Ta2CrFe [Fm-3m], +2% biaxial strain in the (001) plane by r2SCAN meta-GGA -> lowest zone-center optical phonon frequency (negative if imaginary) 158.5 1/cm
Mg2La2Pd [I4/mmm], +1.5% biaxial strain in the (001) plane by HSEsol -> lowest zone-center optical phonon frequency (negative if imaginary) 51.37 1/cm
VSbO₅ [C2/c] by HSE06 hybrid DFT -> lowest zone-center optical phonon frequency (negative if imaginary) 37.53 1/cm
Fr2AgAsCl6 [Fm-3m], -2.4% biaxial strain in the (001) plane by r2SCAN meta-GGA -> lowest zone-center optical phonon frequency (negative if imaginary) 33.54 1/cm, mean clamped-ion dielectric constant 4.623, direction-averaged n(0) 2.150, optical birefringence (extraordinary minus ordinary) -0.097
Sr₄Se₂BrCl₃ [Cm] by DFT (PBEsol) -> lowest zone-center optical phonon frequency (negative if imaginary) 59.09 1/cm, mean clamped-ion dielectric constant 3.776, direction-averaged n(0) 1.943
InCu₂Sr₂Si [P4mm] by DFT (PBEsol) -> lowest zone-center optical phonon frequency (negative if imaginary) 30.43 1/cm, 300 K lattice-scattering resistivity in the basal plane 25.08 micro-ohm cm, phonon-limited resistivity along the c axis at 300 K 142.4 micro-ohm cm, dimensionless electron–phonon coupling λel-ph 0.492, electron mean free path λ (300 K) 5.651 nm
CuSn2 [Fm-3m], on the lattice of IrSn2 by SevenNet-0 (machine-learned potential) -> lowest zone-center optical phonon frequency (negative if imaginary) 96.39 1/cm
Fe₃Cd₂Si [R3̄m], +2.4% (0001) biaxial strain by r2SCAN meta-GGA -> lowest zone-center optical phonon frequency (negative if imaginary) 99.98 1/cm
Zn₂Cd₃STe₄ [Imm2] by r2SCAN meta-GGA -> lowest zone-center optical phonon frequency (negative if imaginary) 30.08 1/cm, Tr(κL)/3 at 300 K 4.725 W m⁻¹ K⁻¹, directionally averaged lattice thermal conductivity at 300 K without isotope scattering 4.818 W m⁻¹ K⁻¹
CrTi₂Mg [P4/mmm], keeping the MgTi₂Mo lattice by HSE06 hybrid DFT -> lowest zone-center optical phonon frequency (negative if imaginary) 110.9 1/cm
Cu₂SrP₄ [I4/mmm] by DFT (PBEsol) -> lowest zone-center optical phonon frequency (negative if imaginary) 62.47 1/cm, 300 K lattice-scattering resistivity in the basal plane 59.24 micro-ohm cm, phonon-limited resistivity along the c axis at 300 K 99.00 micro-ohm cm, dimensionless electron–phonon coupling λel-ph 0.605, electron mean free path λ (300 K) 6.230 nm
TlNa₂KBrCl₃ [Pm], +3% (001) biaxial strain, out-of-plane dimension fixed by HSE06 hybrid DFT -> lowest zone-center optical phonon frequency (negative if imaginary) 39.72 1/cm
AlCuTe₂ [I4̄2d], -1.5% (100) biaxial strain by DFT (PBEsol) -> lowest zone-center optical phonon frequency (negative if imaginary) 54.86 1/cm
Cd2HgZnTe4 [P-4m2] by DFT (PBEsol) -> lowest zone-center optical phonon frequency (negative if imaginary) 21.94 1/cm, lattice thermal conductivity κ⊥ (normal to c) at 300 K 2.191 W m⁻¹ K⁻¹
alpha-Pd₃Nb, -1.5% (110) biaxial strain, out-of-plane dimension fixed by DFT (PBEsol) -> lowest zone-center optical phonon frequency (negative if imaginary) 164.5 1/cm
PbBaBO₃Br [P3], +2.4% (0001) biaxial strain by DFT (PBEsol) -> lowest zone-center optical phonon frequency (negative if imaginary) 51.95 1/cm, mean clamped-ion dielectric constant 3.432, direction-averaged n(0) 1.853, optical birefringence (extraordinary minus ordinary) -0.045